First-principles data

Ba₅PbSr₂Ta₄O₁₈ in P6̄ by r²SCAN+rVV10 (remark: doubtful: the cell and its end members may not have kept one structure) -> energy of mixing ΔE_mix (reference states: Ba₃SrTa₂O₉ and Pb₃SrTa₂O₉, both in space group P63/m) 9.073 meV/atom